Computed values

1. In₉SnBi₂ (space group #123), neutral Sn_Bi, 24-atom cell: v2-sregTM (remark: doubtful: the cells may differ in a second way, such as a distortion that only some of them made, so their differences needn't come from the stated change) N(E) within ~0.4 eV of E_F 0.491 states/eV per atom
2. NiSbTe (space group P213): PBEsol N(E) within ~0.4 eV of E_F 0.485 states/eV per atom
3. Y2CuAl3 (space group P3m1), Ni substituting for Cu, 1 in 4: PBEsol N(E) within ~0.4 eV of E_F 0.589 states/eV per atom
4. Zr₄V₂C₃N₃ (space group #156), neutral v_C (site 2 of 3), 36-atom cell: PBEsol (remark: doubtful: the cells may differ in a second way, such as a distortion that only some of them made, so their differences needn't come from the stated change) N(E) within ~0.4 eV of E_F 0.421 states/eV per atom
5. YTa₂N₄ (space group #63): HSE06 N(E) within ~0.4 eV of E_F 0.113 states/eV per atom
6. ordered W₀.₅Mo₀.₅Al₅ (space group #149), Cd_Al (site 1 of 5), 1 in 30: GAM N(E) within ~0.4 eV of E_F 0.215 states/eV per atom
7. ScTiAl₆ (space group #123), Ga_Al (next to 8 Al, 2 Sc and 2 Ti), 1 in 24: r²SCAN N(E) within ~0.4 eV of E_F 0.388 states/eV per atom
8. Sc₂GeS (space group #166), Cl_S, 1 in 7: HSE06 N(E) within ~0.4 eV of E_F 0.156 states/eV per atom
9. ScCu2O4 (space group I41/a), neutral Cu vacancy, 28-atom cell: r²SCAN N(E) within ~0.4 eV of E_F 0.207 states/eV per atom, spin polarization near E_F 29.63 %, net spin magnetisation per cell 0.901 Bohr magnetons, largest local spin magnetic moment μ_spin 0.335 Bohr magnetons
10. ordered In₁.₅Ga₁.₅Se₄ (space group #166), neutral Ga_Se (next to 1 Ga and 3 In), 28-atom cell: r²SCAN N(E) within ~0.4 eV of E_F 0.226 states/eV per atom
11. TiIrAl5 (space group P4/mmm), Ag substituting for Ir, 1 in 4: r²SCAN N(E) within ~0.4 eV of E_F 0.427 states/eV per atom
12. SnGe₅ (space group #164): PBEsol (remark: doubtful) N(E) within ~0.4 eV of E_F 0.150 states/eV per atom
13. Sc₈Mg₃ZnGa₄ (space group #221): r²SCAN N(E) within ~0.4 eV of E_F 0.632 states/eV per atom, enthalpy of mixing ΔH_mix from the Fm3̄m end members Sc₂ZnGa and Sc₂MgGa -1.359 meV atom⁻¹
14. LaCu₁₀In (space group #47), Pd_Cu (site 3 of 5), 1 in 20: r2SCAN+rVV10 N(E) within ~0.4 eV of E_F 0.386 states/eV per atom
15. TiNb₃C₂N₂ (space group #160), Se_C (next to 3 Nb and 3 Ti), 1 in 8: PBEsol N(E) within ~0.4 eV of E_F 0.392 states/eV per atom
16. Ni₆In₂C (space group #123), neutral V_Ni (12-fold site), 36-atom cell: HSE06 N(E) within ~0.4 eV of E_F 0.416 states/eV per atom